DFT results

Crystal; Space group; System; Method; Remark; Surface energy [J/m2]
monoclinic Bi2AgS3Cl; P2_1/m; (010)-oriented surface, 9.9 Å thick; PET-OMat-S (machine-learned potential); -; 0.3
tetragonal Co2ZrP2; I4/mmm; (100)-oriented surface, 7.3 Å thick; HSE06; doubtful: it includes the strain energy of another functional's geometry; 2.2
tetragonal TiAg2MgSe4; I-4; (100)-oriented surface, 11.8 Å thick; MACE-MPA-0 (machine-learned potential); -; 0.3
triclinic Ni2Ti13; P-1; (110)-oriented surface, 8.3 Å thick; LDA; doubtful: it includes the strain energy of another functional's geometry; 2.3
TaSi; P213; (001) surface, 5.0 Å film; PET-OMat-S (machine-learned potential); -; 2.1
orthorhombic TlCNS; Pbcm; (010)-oriented surface, 6.7 Å thick; PBEsol; -; 0.1
tetragonal NiPdFe2; I4/mmm; (100)-oriented surface, 9.0 Å thick; rMS-RPBEl; doubtful: it includes the strain energy of another functional's geometry; 2.2
orthorhombic GaB4As5; Imm2; (100)-oriented surface, 3.5 Å thick; PBEsol+D3(BJ); doubtful: it includes the strain energy of another functional's geometry; 1.2
Ta5Mo; P-3m1; (10-10) surface, 12.0 Å film; r2SCAN+SOC; doubtful: it includes the strain energy of another functional's geometry; 3.1
tetragonal Pd2Ca4N; I4/mmm; (100)-oriented surface, 4.7 Å thick; PET-OMat-S (machine-learned potential); -; 0.5
Ti2Ni2AlBi; I-42d; (110) surface, 10.3 Å film; r²SCAN; -; 1.8
tetragonal Pt4MoW; P4/mmm; (110)-oriented surface, 7.8 Å thick; SCAN+rVV10; doubtful: it includes the strain energy of another functional's geometry; 3.1
tetragonal Al2Ni2Y; I4/mmm; (100)-oriented surface, 3.9 Å thick; LDA; doubtful: it includes the strain energy of another functional's geometry; 1.9
orthorhombic LaMgNO; Pca2_1; (100)-oriented surface, 8.5 Å thick; r2SCAN+D3(BJ)-ATM; -; 1.0
monoclinic AgPt4; C2/m; (001)-oriented surface, 12.0 Å thick; PBEsol; -; 2.3
rhombohedral Sn4AuNi2; R-3m; (11-20)-oriented surface, 4.2 Å thick; BEEF-vdW; doubtful: it includes the strain energy of another functional's geometry; 0.7